Calculated properties

1. amorphous SiO₂ surface with an OH density of 4.1 nm⁻², HfI4 adsorbed on a full inhibitor layer of trimethoxy(propyl)silane (bound by Si(nPr)(OMe)3 + H* → SiC5H13O2* + CH4O; 2.8 per nm²), surface cell area 1.45 nm², p = 10 Pa: transition-state theory on optB88-vdW//r2SCAN+rVV10 (remark: not checked against measurements; one patch of a glass that a learned potential made; the slab has a lower form; with estimated vibrations) log₁₀ of the equilibrium fractional surface coverage of the undissociated molecule at 250 °C, reactions excluded -8.5
2. clean (0001) facet of Ru, HfCl4 adsorbed on a full inhibitor layer of pyridine (bound by pyridine → pyridine*; 2.5 per nm²), surface cell area 1.57 nm², p = 10 Pa: transition-state theory on optB88-vdW//r2SCAN+rVV10 (remark: not checked against measurements; the inhibitors move aside, over an unknown barrier; with estimated vibrations) log₁₀ of the equilibrium fractional surface coverage of the undissociated molecule at 250 °C, reactions excluded -2.9
3. bare W(110), (diisopropylamino)silane adsorbed on a full inhibitor layer of aniline (bound by aniline → C6H6N* + ½ H2; 2.0 per nm²), 1.48 nm² cell, gas at 10 Pa: transition-state theory on r2SCAN+rVV10 (remark: not checked against measurements; with estimated vibrations) log₁₀ of the equilibrium fractional surface coverage of the undissociated molecule at 250 °C, reactions excluded 0.0
4. amorphous Si₃N₄, surface groups: 4.3 NH₂/nm² + 4.3 NH/nm², methanesulfonic acid adsorbed, surface cell area 1.16 nm², p = 10 Pa: transition-state theory on HSE06-D3(BJ)//r2SCAN+rVV10 (remark: not checked against measurements; one patch of a glass that a learned potential made; the slab has a lower form) log₁₀ of the equilibrium fractional surface coverage of the undissociated molecule at 250 °C, reactions excluded -2.3
5. bare TiN(100), WF6 adsorbed on a full inhibitor layer of aniline (bound by aniline → C6H6N* + ½ H2; 4.5 per nm²), less one molecule per cell,, 1.78 nm² cell, gas at 10 Pa: transition-state theory on rev-vdW-DF2//r2SCAN+rVV10 (remark: not checked against measurements; it binds more strongly between the inhibitors; the adsorbed precursor is ionized, so this holds only at about one per cell; with estimated vibrations) log₁₀ of the equilibrium fractional surface coverage of the undissociated molecule at 400 °C, reactions excluded -7.9
6. bare Cu(111), triethylaluminium adsorbed, 0.88 nm² cell, gas at 10 Pa: transition-state theory on optB88-vdW//r2SCAN+rVV10 (remark: not checked against measurements; crowded by its periodic images) log₁₀ of the equilibrium fractional surface coverage of the undissociated molecule at 250 °C, reactions excluded -3.9
7. amorphous HfO₂ surface with an OH density of 6.7 nm⁻², tetrakis(tert-butoxo)hafnium adsorbed on a full inhibitor layer of (dimethylamino)trimethylsilane (bound by SiMe3(NMe2) + H* → SiC3H9* + C2H7N; 2.5 per nm²), less one molecule per cell,, surface cell area 1.19 nm², p = 10 Pa: transition-state theory on HSE06-D3(BJ)//r2SCAN+rVV10 (remark: not checked against measurements; crowded by its periodic images; one patch of a glass that a learned potential made; with estimated vibrations) log₁₀ of the equilibrium fractional surface coverage of the undissociated molecule at 250 °C, reactions excluded -3.9
8. amorphous Al₂O₃ surface with an OH density of 7.2 nm⁻², MoCl5 adsorbed on a full inhibitor layer of aniline (bound by aniline + OH* → C6H6N* + H2O; 4.5 per nm²), surface cell area 1.11 nm², p = 10 Pa: transition-state theory on HSE06-D3(BJ)//r2SCAN+rVV10 (remark: not checked against measurements; its electronic state is in doubt; one patch of a glass that a learned potential made; the slab has a lower form; with estimated vibrations) log₁₀ of the equilibrium fractional surface coverage of the undissociated molecule at 400 °C, reactions excluded -9.0